Simulation summary

1. S₂Te₄Zr₃ (C2/m, no. 12), temperature: 300: Boltzmann equation in r2SCAN+rVV10 average frequency-normalised phonon broadening at 300 K from r2SCAN including dispersion interactions 1.6 %, fraction of the phonon thermal conductivity carried by interband tunneling at 300 K (r2SCAN BTE) 2.00 %